PET-OMat-S (machine-learned potential) run on Ga4ZnAu3Sr2 (P-4m2) finished: wavenumber of the lowest-lying optical phonon at the Brillouin zone centre (negative if imaginary) = 17.27 cm^-1
rMS-RPBEl run on Hf3ScC2Te2 (P-3m1), ordering with P-3m1 symmetry, 0% of pairs unlike finished: DOS near EF (about ±0.4 eV) = 0.277 states/eV per atom
PBEsol run on Ru3Mo2Nb (P-6m2) finished: volume = 14.6 Å^3/atom
SevenNet-0 (machine-learned potential) run on Ni4Ti3Ge2Si2 (Immm) finished: volume = 13.3 Å^3/atom
PET-OMat-S (machine-learned potential) run on Fe6PtCo (P-6m2) (remark: not the ground state) finished: single-crystal elastic constant C44 = 55.33 GPa, ν (Hill average) = 0.318, polycrystalline longitudinal sound velocity = 4.984 km/s, polycrystalline transverse sound velocity = 2.572 km/s, Debye characteristic temperature from elastic data = 376.7 K
r2SCAN run on SnGeSe2 (C2/m), +2% [0001] uniaxial strain, lateral dimensions fixed finished: strain-induced change in total energy = 2.581 meV/atom, uniaxial stress (+ tensile, − compressive) = 1.819 GPa
GLLB-SC run on CuAlTe2 (I-42d), -0.75% uniaxial strain along [001] finished: mh* (harmonic average over directions) = 0.336 m₀
HSE06 run on Cr2IrPO8 (Cmmm) (remark: doubtful) finished: magnetic moment = 0.33 Bohr magnetons per atom